Computed values

r²SCAN+rVV10 gives the reaction Ru(tmm)(CO)3 → Ru(tmm)(CO)2* + CO* (Ru(tmm)(CO)3 = tricarbonyl(trimethylenemethane)ruthenium) on bare copper(110) (supercell area of 1.08 nm²) a dTS(Ru–C) of the bond cleaved in the reaction of 2.78 Å and a lower bound on the imaginary frequency of the transition state of 110 1/cm.

r²SCAN+rVV10 gives the reaction Ru(PhEt)(Et-chd) → RuC8H12* + C8H10* (and then C8H10 leaves to the gas; Ru(PhEt)(Et-chd) = (1-ethyl-1,4-cyclohexadiene)(ethylbenzene)ruthenium) on a-Ta2O5 slab with 4.7 surface OH per nm² (supercell area of 1.27 nm²) (remark: crowded by its periodic images; one patch of a glass that a learned potential made; the saddle may be that of another motion; the slab has a lower form) a dTS(Ru–C) of the bond cleaved in the reaction of 3.17 Å, a lower bound on the imaginary frequency of the transition state of 53 1/cm and a ZPE(TS) − ZPE(separated reactants) of 0.00 eV.